First-principles data

Within r²SCAN+rVV10, the Ta$_{\mathrm{Hf}}^{×}$ defect (next to 6 S) in Hf$_2$TaS$_4$Se$_2$ (No. 156) (36-atom supercell) is found to have a density of states N(E) averaged over approximately E$_F$ ± 0.4 eV of 0.331 states/eV per atom.
Within PBEsol, Ti$_2$GaGe$_3$ (No. 38) is found to have a density of states N(E) averaged over approximately E$_F$ ± 0.4 eV of 0.347 states/eV per atom.
The O$_{\mathrm{i}}^{×}$ defect in Mg$_4$La$_2$IrCu (No. 38) (24-atom supercell) was studied in vdW-DF-cx, where its density of states N(E) averaged over approximately E$_F$ ± 0.4 eV equals 0.575 states/eV per atom.
RuRh$_4$Pt$_7$ (No. 164) was studied in PBEsol, where its density of states N(E) averaged over approximately E$_F$ ± 0.4 eV equals 1.491 states/eV per atom.
Within HSEsol, the V$_{\mathrm{Co}}^{×}$ defect in Rh$_7$Co$_2$ (No. 162) (27-atom supercell) (remark: not the ground state) is found to have a density of states N(E) averaged over approximately E$_F$ ± 0.4 eV of 0.773 states/eV per atom, a spin polarization near E$_F$ of -11.48 %, a total spin moment m$_s$ of the cell of 26.09 Bohr magnetons and a largest on-site spin moment of 2.477 Bohr magnetons.
Within PBEsol, the N$_{\mathrm{C}}$ defect in a sheet of Nb$_2$CSe$_2$ (site fraction 1/9) is found to have a density of states N(E) averaged over approximately E$_F$ ± 0.4 eV of 0.239 states/eV per atom.
A neutral C vacancy (next to 6 V) in Ta3V2C5 (R-3m) (40-atom cell) was studied in r²SCAN+D3(BJ), where its density of states N(E) averaged over approximately E$_F$ ± 0.4 eV equals 0.413 states/eV per atom.
The V$_{\mathrm{Ca}}^{×}$ defect in Ca$_2$Ir$_3$Si (No. 166) (24-atom supercell) was studied in HSE06, where its density of states N(E) averaged over approximately E$_F$ ± 0.4 eV equals 0.462 states/eV per atom.